Crystal	Symmetry	Method	Result
BiIn2TeO8	Cmmm	r²SCAN	unscreened plasma energy of the conduction electrons 2.57 eV; lowest bare plasma energy over all polarisations 0.57 eV; energy of the lowest-lying plasmon 1.75 eV; threshold photon energy ħω_ib for interband absorption 2.03 eV; width of the transparent window on the high-energy side of the plasmon 0.28 eV; opaque-surface solar absorptance α_sol 74 %
Ti2CuGa2	P4/mbm	r²SCAN	plasma frequency ωp 2.44 eV; vF,rms 2.96 ×10⁵ m/s; ρ0 × λ 25.2 ×10⁻¹⁶ Ω m²; plasma frequency along the direction where it is lowest 2.03 eV; largest principal plasma frequency 3.11 eV; resistivity–mean free path product along the best axis 14.9 ×10⁻¹⁶ Ω m²
Ru2TaAl	P4/mmm	r²SCAN	real part of the dielectric function at 633 nm 22; imaginary part of the dielectric function at 633 nm 17
BaAsN	C2/m	r²SCAN+rVV10	unscreened plasma energy of the conduction electrons 3.25 eV; lowest bare plasma energy over all polarisations 1.14 eV; energy of the lowest-lying plasmon 8.97 eV; plasmonic figure of merit −ε′/ε″ at 633 nm 0.03; opaque-surface solar absorptance α_sol 60 %; VLT (10 nm film) 65 %
Ag2SiTe3	Cmc2_1	r²SCAN+rVV10	me* 0.34 m₀
CaPtCuGe2	I-4m2	r²SCAN	partial DOS of Ca 3d states at EF per eV and Ca atom 0.36; partial DOS of Pt 5d states at EF per eV and Pt atom 0.40; partial DOS of Cu 3d states at EF per eV and Cu atom 0.16; partial DOS of Ge 4s states at EF per eV and Ge atom 0.049; partial DOS of Ge 4p states at EF per eV and Ge atom 0.44
Sm2Pd2Pb	P4/mbm	r²SCAN	mean ε2 over 800–2500 nm (interband only, no Drude term) 35
Hf3Ni8Cu	R3m	r²SCAN	imaginary part of the interband dielectric function at 0.5 eV 103; imaginary part of the interband dielectric function at 0.75 eV 50; imaginary part of the interband dielectric function at 1 eV 44; imaginary part of the interband dielectric function at 1.25 eV 49; imaginary part of the interband dielectric function at 1.5 eV 43; imaginary part of the interband dielectric function at 2 eV 24